Computed values

formula	case	method	remark	result
surface step CH3NC* + O* → CH2NC* + OH* on the (111) face of molybdenum	-	rev-vdW-DF2	not checked against measurements	Δ_rE for separately adsorbed species 0.55 eV
low-density amorphous InGaZnO4 (4.75 g/cm³)	O atom (bonded to 1 In, 1 Ga and 1 Zn at 1.87 to 2.10 Å), defect-free, quenched sample 7	HSE06 on r2SCAN geometries	such values missed their lab check; a learned potential made the glass	¹⁷O NMR quadrupolar coupling parameter C_Q 5.12 MHz
α-cristobalite SiO2(101) slab bearing 4.9 single silanols (≡Si-OH) per square nanometer of surface	band of the Mo-O stretch of O bonded to Mo and Si (mixed with the Si-O stretch of O bonded to Mo and Si; one mode per cell) at the reacting site before the step O-MoCl4* + H2O → O-MoCl3(OH)* + HCl (earlier: MoCl5 binds at O-H and loses Cl as HCl), 1.6 nm² cell	GGA-PBEsol	such values missed their lab check in r2SCAN+rVV10	harmonic vibrational wavenumber ν̃ 953 1/cm
the gas-phase dissociative ionization e⁻ + HfCl(OMe)2 → HfCl(OMe)⁺ + OCH3 + 2 e⁻	-	B2GP-PLYP-D3(BJ)//ωB97X-D3(BJ)	not checked against measurements	thermochemical threshold at 0 K 11.91 eV
bare Mo(110) vs. a-Ta2O5 (4.7 OH/nm²)	initial uptake of MoCl5 after the inhibitor aniline (100 Pa; a full layer wherever it stays), precursor at 10 Pa	transition-state theory on r2SCAN+rVV10 (no better than guessing on published processes)	this method missed its lab check on sticking probabilities; first steps on ideal surfaces, not a film's selectivity; one patch of a glass that a learned potential made; the limits are for a further step that takes 1 s or no time; the slab has a lower form; this approach missed its lab check on selectivity; uptake on Ta2O5 is rough	lower limit of log_10[R_uptake(Mo(110))/R_uptake(Ta2O5)] at 250 °C 2.8; lower limit of log_10[R_uptake(Mo(110))/R_uptake(Ta2O5)] at 400 °C 1.3; lower limit of log_10[R_uptake(Mo(110))/R_uptake(Ta2O5)] at 550 °C 0.8; upper limit of log10 of the uptake rate on Mo(110) over that on Ta2O5 at 250 °C 11.4; upper limit of log10 of the uptake rate on Mo(110) over that on Ta2O5 at 400 °C 12.7; upper limit of log10 of the uptake rate on Mo(110) over that on Ta2O5 at 550 °C 13.4
amorphous mixed oxide of indium, gallium and zinc in the atomic proportions 2:1:2	O atom (neighbours Zn at 1.96 Å (which has 4 O), Zn at 2.06 Å (5 O), In at 2.11 Å (4 O), In at 2.17 Å (6 O)), defect-free, quenched sample 1, 1 eV broadening, energy scale calibrated to ZnO's measured peak	LAK with a full core hole on r2SCAN geometries	such values missed their lab check; a learned potential made the glass	O K-edge absorption onset at a cross section of 0.25 Mb 532.13 eV; center of gravity of the O K-edge absorption from 528 to 548 eV 538.04 eV; O K-edge NEXAFS peak energy (sole peak) 535.0 eV
bare ruthenium(0001)	reaction RuO4 → RuO4* (between the inhibitors) at a full inhibitor layer of ethanethiol (bound by EtSH → C2H5S* + ½ H2; 6.3 per nm²), 1.57 nm² cell	rev-vdW-DF2//r2SCAN+rVV10	not checked against measurements; the adsorbed precursor is ionized, so this holds only at about one per cell; the inhibitors move aside, over an unknown barrier; the top may be a constrained point on the way into the layer	reaction barrier from the adsorbed state 1.07 eV
amorphous gallium zinc oxide with an atomic Ga:Zn ratio of 2:1	Zn atom (bonded to 4 O; 3.70 Å from the defect) at interstitial H (charge -1; as H on metal; nearest metals Ga at 1.6 Å, Ga at 2.1 Å, Ga at 2.9 Å, Zn at 3.1 Å and Zn at 3.2 Å)	HSE06 on r2SCAN geometries	such values missed their lab check; a learned potential made the glass; usually not the lowest form at this charge; includes a lasting rearrangement of the glass	⁶⁷Zn NQCC (C_Q) -25.0 MHz